Simulation summary

Q: What does r2SCAN ΔSCF on r2SCAN+rVV10 geometries give for a surface Hf atom (bonded to 6 O, and to N of the adsorbate; 1.8 Å below the adsorbate-free surface's top heavy atom; one of 2 alike) beside the adsorbed product of the step O-Hf(NMe2)3* + O → O-Hf(NMe2)2(NMeCH2)* + OH (earlier: Hf(NMe2)4 binds at O-H and loses NMe2 as HNMe2) on hydroxylated (1̄11) surface of monoclinic HfO₂ with 2.3 terminal and 2.3 bridging OH groups per nm² (0.76 nm⁻² coverage) (remark: its lab check passed, but had no case like this; the product may have lower forms; less sure for a transition metal in a compound)?
A: The EB(Hf 4f7/2) − EB(substrate Hf 4f7/2) is -0.08 eV, the initial-state contribution to the Hf 4f7/2 core-level shift relative to the substrate peak is -0.01 eV and the final-state contribution to the Hf 4f7/2 core-level shift relative to the substrate peak is -0.07 eV.